AgZnInTe3 (space group #8) was studied in hybrid DFT (HSE06), where its computed Eg equals 1.02 eV.
Within r²SCAN+rVV10, a (102)-oriented Ag2CuSbTe4 surface (space group #121) is found to have a workfunction of 5.26 eV.
Within hybrid DFT (HSE06), MgZr4O9 (space group #85) is found to have an atomic volume of 11.3 A^3/atom.
Zr11VO24 (space group #1) was studied in HSE06, on the structure from r²SCAN, of the electrons alone, at long wavelengths, where its double refraction equals 0.064 and its refr. index equals 2.146.
n = 3 Ruddlesden–Popper Sr4Ti3O10 was studied in G0W0@r²SCAN (with r²SCAN's spin-orbit coupling added), where its computed Eg^dir (G0W0+SOC) equals 4.09 eV and its computed difference between the direct and fundamental band gaps (G0W0+SOC) equals 0.38 eV.
nitrosyl fluoride (NOF) (space group #11) was studied in optB86b-vdW, where its ρ_calc equals 1.92 g/cc and its energy above the convex hull of competing phases equals 6 meV atom⁻¹. In the lab, NOF (solid) shows a density of 1.719 g/cm³.
Within DFT (r2SCAN), Zr4MoC4 (space group #87) is found to have a net spin moment of 0.00 μ_B/atom.
HfSnTe3 (space group #62) was studied in r²SCAN+rVV10, where its E_f equals -0.68 eV atom⁻¹.